Relaxed structures from a DFT study of the ligand transfer F* + SiCl4 → Cl* + SiFCl3, which hands Cl to a top Al atom (originally bonded to 6 F; already with 2 Cl in place of as many F) on α-AlF3(01-12) at its sixfold site

They can include metastable forms and reference structures, such as a clean host or a free molecule. Learned potentials proposed many of the starting structures, and made any amorphous part.

A slab (Al48Cl6F142Si), relaxed in r2SCAN+rVV10 with the first 56 atoms held:
197
Lattice="13.872 0 0 0.5614 13.8607 0 0 0 27.5" pbc="T T F"
F 6.68 0.451 6
F 13.616 0.451 6.001
F 3.353 3.916 6
F 10.285 3.914 6.001
F 6.958 7.379 6.001
F 13.898 7.383 6
F 3.633 10.847 6
F 10.57 10.849 6
F 1.965 0.369 7.363
F 8.901 0.369 7.363
F 3.991 1.794 7.396
F 10.927 1.794 7.397
F 5.574 3.834 7.363
F 12.509 3.834 7.362
F 0.663 5.26 7.395
F 7.6 5.259 7.396
F 2.246 7.3 7.363
F 9.181 7.299 7.362
F 4.272 8.725 7.396
F 11.207 8.725 7.395
F 5.854 10.765 7.363
F 12.791 10.765 7.363
F 0.944 12.19 7.396
F 7.88 12.19 7.396
Al 0.153 0.141 7.579
Al 7.089 0.141 7.579
Al 3.762 3.606 7.579
Al 10.697 3.606 7.58
Al 0.434 7.072 7.579
Al 7.37 7.071 7.579
Al 4.042 10.536 7.579
Al 10.978 10.537 7.579
Al 3.605 0.18 7.966
Al 10.541 0.18 7.967
Al 0.277 3.646 7.966
Al 7.214 3.645 7.967
Al 3.886 7.111 7.966
Al 10.822 7.111 7.965
Al 0.559 10.576 7.966
Al 7.494 10.576 7.966
F 6.93 1.913 8.076
F 13.866 1.913 8.076
F 2.002 3.298 8.083
F 8.938 3.297 8.086
F 3.603 5.378 8.076
F 10.539 5.378 8.075
F 5.611 6.763 8.085
F 12.546 6.763 8.082
F 7.211 8.843 8.075
F 14.147 8.843 8.077
F 2.283 10.227 8.084
F 9.219 10.228 8.083
F 3.883 12.308 8.076
F 10.819 12.308 8.077
F 5.891 13.693 8.084
F 12.827 13.693 8.084
F 4.137 3.343 9.419
F 11.074 3.352 9.435
F 0.814 6.806 9.424
F 7.739 6.813 9.438
F 4.418 10.271 9.421
F 11.348 10.26 9.436
F 1.093 13.732 9.417
F 7.997 13.753 9.473
F 3.323 0.618 9.617
F 10.234 0.582 9.611
F 6.863 4.096 9.584
F 13.842 4.077 9.614
F 3.58 7.541 9.616
F 10.516 7.529 9.621
F 7.192 10.985 9.62
F 14.114 11.001 9.615
F 12.393 0.593 10.889
F 0.674 2.021 10.862
F 7.596 2.009 10.887
F 2.13 4.08 10.882
F 9.064 4.071 10.857
F 4.274 5.493 10.878
F 11.222 5.474 10.893
F 5.74 7.535 10.921
F 12.676 7.527 10.881
F 0.951 8.948 10.885
F 7.88 8.935 10.919
F 2.409 11.003 10.87
F 9.351 10.979 10.912
F 4.56 12.42 10.874
F 11.508 12.386 10.879
F 5.473 0.622 10.982
Al 0.278 0.282 11.127
Al 3.875 3.75 11.13
Al 0.552 7.208 11.139
Al 4.16 10.683 11.137
Al 10.816 3.737 11.179
Al 7.495 7.202 11.172
Al 11.099 10.66 11.164
Al 7.221 0.271 11.261
Al 10.68 0.254 11.34
Al 0.414 3.746 11.349
Al 7.34 3.742 11.25
Al 0.698 10.681 11.347
Al 3.75 0.29 11.354
Al 4.02 7.223 11.352
Al 10.966 7.195 11.36
Al 7.625 10.675 11.359
F 10.399 2.022 11.561
F 3.479 2.06 11.618
F 5.592 3.431 11.588
F 12.542 3.407 11.611
F 7.096 5.493 11.593
F 14.037 5.51 11.618
F 2.267 6.89 11.614
F 9.217 6.869 11.615
F 3.761 8.983 11.615
F 10.722 8.958 11.644
F 5.866 10.346 11.605
F 12.823 10.341 11.618
F 7.367 12.422 11.635
F 14.323 12.445 11.616
F 2.553 13.82 11.59
F 9.513 13.774 11.606
F 13.86 0.767 12.858
F 7.715 3.465 12.945
F 3.614 4.242 12.876
F 10.534 4.218 12.919
F 7.216 7.578 12.936
F 14.114 7.677 12.879
F 3.846 11.145 12.876
F 10.813 11.122 12.93
F 7.065 0.674 13.029
F 4.104 0.002 13.061
F 0.837 3.473 13.062
F 11.374 6.908 13.083
F 4.384 6.959 13.081
F 1.107 10.418 13.066
F 7.992 10.39 13.064
F 11.628 13.736 13.064
F 11.29 2.126 13.862
F 12.944 11.027 14.348
F 2.153 0.672 14.369
F 4.305 2.191 14.369
F 12.709 4.092 14.407
F 0.972 5.618 14.385
F 9.355 7.498 14.399
F 4.536 9.099 14.448
F 5.992 11.074 14.428
F 8.233 12.495 14.429
F 1.218 12.572 14.431
Al 0.432 0.457 14.495
F 9.172 0.789 14.451
Al 3.965 3.899 14.524
F 7.819 5.541 14.477
Al 0.646 7.347 14.524
F 2.387 7.599 14.455
F 11.535 9.004 14.487
Al 4.256 10.846 14.53
Al 10.982 3.744 14.618
Al 7.498 3.809 14.636
F 5.739 4.189 14.592
Al 7.611 7.336 14.631
Al 11.21 10.726 14.576
Al 10.914 0.625 14.765
Al 3.914 0.416 14.885
Al 7.406 0.365 14.888
Al 0.568 3.884 14.909
Al 11.106 7.237 14.917
Al 4.146 7.355 14.909
Al 0.823 10.805 14.892
Al 7.771 10.801 14.896
F 5.642 0.067 15.013
F 12.651 0.196 15.039
F 7.066 2.191 15.038
F 9.202 3.546 14.95
F 9.553 10.35 15.029
F 0.307 2.083 15.145
F 2.365 3.556 15.107
F 3.818 5.543 15.134
F 5.925 6.995 15.087
F 12.914 6.967 15.125
F 0.5 8.997 15.12
F 7.41 9.003 15.069
F 2.621 10.501 15.1
F 4.093 12.482 15.145
F 10.796 5.438 15.169
Cl 11.08 12.507 15.942
F 3.58 0.898 16.447
Cl 11.11 2.253 16.492
F 0.313 4.336 16.492
F 10.794 7.629 16.513
F 3.897 7.722 16.519
F 7.485 11.07 16.511
F 0.506 11.209 16.474
F 8.034 6.955 16.559
Cl 7.802 0.307 17.013
Cl 7.332 4.198 17.272
Si 7.73 6.118 17.917
Cl 6.113 6.911 18.737
Cl 9.372 6.127 19.016
